First-principles data

ZrPtSi2(0 0 1) surface [Cmcm, No. 63], 7.8 Å slab by HSE06 => density of states within about 0.2 eV of the Fermi level 0.406 states/eV per atom